Calculated properties

## carbon interstitial close to the amorphous Al₂O₃/amorphous InGaZn₄O₇ interface, 5.7 Å into the amorphous InGaZn4O7 from interface 2, bonded to 3 O at charge +4, bonded to 1 In + 2 O at charge +2
TASK results
remark: one site in one model; a metastable level in HSE06; the glass itself may hold the carrier; includes a wider rearrangement of the stack; not converged with the cell's size; its depth differs with its charge; the same calculation in HSE06 missed its lab check
defect level (+3/+2) above E_V of a-InGaZn₄O₇: 0.48 eV